Simulation summary

Task: estimate the DFT (LDA) result for trigonal YScInN3 in P3m1.
Answer: calculated smallest direct gap 1.957 eV